Simulation summary

| compound | symmetry | case | method | remark | result |
|---|---|---|---|---|---|
| Ti3Se4 | P63/m | - | GFN1-xTB (tight binding) | doubtful: it relaxed to a cell whose proportions differ from the given one's by over 8% | density of states within about 0.4 eV of the Fermi level 2.364 states/eV per atom |
| 2H-MoSSe | P63mc | I replacing S (I_{S}), 1-in-8 doping, with +1.5% equibiaxial strain parallel to (0001) | PET-OMat-S+D3(BJ) (machine-learned potential) | - | substitution energy 1.24 eV |